{"formula": "rhombohedral MgCd2HgTe4", "sg": "R3m", "case": "(11-20) surface plane, 9.2 Å film", "xc": "GGA-PBEsol", "ionization potential [eV]": 5.30}
{"formula": "tetragonal SrHF", "sg": "P4/nmm", "case": "(100) surface plane, 14.3 Å film", "xc": "DFT-LDA", "ionization potential [eV]": 4.08}
{"formula": "Y2GeCl2", "case": "2D form", "xc": "rev-vdW-DF2", "ionization potential [eV]": 4.67}
{"formula": "rhombohedral Mg2Zn3STe4", "sg": "R3m", "case": "(11-20) surface plane, 8.6 Å film", "xc": "r²SCAN", "ionization potential [eV]": 5.62}
{"formula": "scheelite-type CsTcO4", "case": "(100) surface plane, 9.0 Å film", "xc": "SOGGA", "ionization potential [eV]": 7.12}
{"formula": "monoclinic La2Ti2O7", "sg": "C2/m", "case": "(110) surface plane, 5.8 Å film", "xc": "vdW-DF2", "ionization potential [eV]": 6.45}
{"formula": "trigonal MgZn2N2", "sg": "P-3m1", "case": "(11-20) surface plane, 8.3 Å film", "xc": "HISS", "ionization potential [eV]": 5.38}
{"formula": "monoclinic BaHfWN4", "sg": "P21/m", "case": "(100) surface plane, 10.8 Å film", "xc": "HSE", "ionization potential [eV]": 5.33}
{"formula": "SnPo", "sg": "F-43m", "case": "(110) surface, 12.7 Å film", "xc": "rVV10", "ionization potential [eV]": 4.71}
{"formula": "rhombohedral CdInAsS", "sg": "R3m", "case": "(11-20) surface plane, 10.6 Å film", "xc": "r²SCAN", "ionization potential [eV]": 5.55}
{"formula": "CdSnO3", "sg": "Pnma", "case": "(100) surface, 11.2 Å film", "xc": "HSE03", "ionization potential [eV]": 7.11}
{"formula": "monoclinic Sr2Sc2O5", "sg": "C2/m", "case": "(010) surface plane, 4.1 Å film", "xc": "HISS", "ionization potential [eV]": 5.76}
{"formula": "monoclinic TiPtSe4", "sg": "C2/m", "case": "2D form, 3 layers", "xc": "HSE06+D3", "ionization potential [eV]": 5.76}
{"formula": "monoclinic Cd5S2Se2Te", "sg": "Cm", "case": "(010) surface plane, 8.6 Å film", "xc": "HSE", "ionization potential [eV]": 6.28}
{"formula": "CdI2-type VBr2", "case": "2D form, 4 layers", "xc": "DFT-LDA", "remark": "not the ground state", "ionization potential [eV]": 4.60}
{"formula": "hexagonal SiSn", "sg": "P63mc", "case": "(11-20) surface plane, 4.2 Å film, hydrogen-capped", "xc": "r²SCAN", "ionization potential [eV]": 5.59}
{"formula": "tetragonal ScHfTaO6", "sg": "P42nm", "case": "(100) surface plane, 7.2 Å film", "xc": "HSE", "ionization potential [eV]": 8.72}
{"formula": "Sr2AsCl", "sg": "R-3m", "case": "(11-20) surface, 4.5 Å film", "xc": "GGA-PBEsol", "ionization potential [eV]": 3.59}
{"formula": "Cd4SSe2Te", "sg": "I-42m", "case": "(100) surface, 6.1 Å film", "xc": "r²SCAN", "ionization potential [eV]": 6.22}
{"formula": "Rb2AsOF5", "sg": "I4mm", "case": "(100) surface, 5.9 Å film", "xc": "PBEsol+D3(BJ)", "ionization potential [eV]": 5.93}
{"formula": "tetragonal Hg3Zn2Te5", "sg": "I-4m2", "case": "(100) surface plane, 6.7 Å film", "xc": "GGA-PBEsol", "ionization potential [eV]": 4.93}
{"formula": "Sc2Bi2Sb2Te9", "case": "neutral antimony-on-scandium antisite (site 1 of 2) in a sheet, 30-atom cell", "xc": "r²SCAN", "remark": "doubtful", "ionization potential [eV]": 5.39}
{"formula": "monoclinic CdHg2Zn2Te5", "sg": "C2", "case": "(100) surface plane, 15.0 Å film", "xc": "r²SCAN", "ionization potential [eV]": 5.55}
{"formula": "Sr2ScNbO6", "sg": "P21/c", "case": "(010) surface, 8.5 Å film", "xc": "HSE", "ionization potential [eV]": 6.80}
{"formula": "rhombohedral Mg2Cd3S4Se", "sg": "R3m", "case": "(11-20) surface plane, 6.2 Å film", "xc": "r²SCAN", "ionization potential [eV]": 6.17}
{"formula": "orthorhombic BiVO4", "sg": "Pbcn", "case": "(010) surface plane, 17.8 Å film", "xc": "r²SCAN", "ionization potential [eV]": 7.69}
{"formula": "CuPt-ordered InGaSb2", "case": "(11-20) surface plane, 6.7 Å film", "xc": "DFT-LDA", "ionization potential [eV]": 4.81}
{"formula": "Cd4ZnS5", "case": "(010) surface slab, about 10 Å thick ({110} on the underlying cubic axes), with Se for the outermost S", "xc": "HSE", "ionization potential [eV]": 6.21}
{"formula": "trigonal BaCu2Se2", "sg": "P-3m1", "case": "(11-20) surface plane, 6.3 Å film", "xc": "PBEsol+D3", "ionization potential [eV]": 3.37}
{"formula": "orthorhombic Cd2HgS2Se", "sg": "Cmc21", "case": "(100) surface plane, 6.3 Å film", "xc": "vdW-DF3-opt2", "ionization potential [eV]": 5.91}
{"formula": "rhombohedral InSbSeTe2", "sg": "R-3m", "case": "2D form, 2 layers", "xc": "rev-vdW-DF2", "ionization potential [eV]": 4.95}
{"formula": "tetragonal AgCuIn2S4", "sg": "I-42m", "case": "(100) surface plane, 8.5 Å film", "xc": "GGA-PBEsol", "ionization potential [eV]": 5.80}